Simulation summary

According to DFT-PBE, a (101) thin film of PtPd (~11 Å thick ({111} of the parent cubic lattice), outermost Pd replaced by Rh) has a computed VBM–CBM gap of 0.0 eV.